Calculated properties

Formula  Case  Functional  Remark  Result
an O vacancy with added NH near the interface of amorphous SiO2 on amorphous InGaZnO4 (model 2)  1.7 Å into the amorphous SiO2 from interface 1  TASK  one site in one model; one charge is only metastable; the passivant doesn't stay bonded at the defect; includes a wider rearrangement of the stack; the same calculation in HSE06 missed its lab check  Fermi level above the amorphous InGaZnO₄ VBM at which charge states +4 and +3 have equal formation energy -1.27 eV; Fermi level above the amorphous InGaZnO₄ VBM at which charge states +3 and +2 have equal formation energy -0.39 eV
defect complex of an oxygen vacancy and an added hydrogen atom near the a-Al₂O₃/a-InGaZnO₄ heterointerface  distance from interface 1 into the amorphous Al₂O₃: 0.6 Å  r²SCAN  one site in one model; one charge is only metastable; the passivant doesn't stay bonded at the defect; its depth differs with its charge; the same calculation in HSE06 missed its lab check  Fermi level above the amorphous InGaZnO₄ VBM at which charge states +3 and +1 have equal formation energy 2.46 eV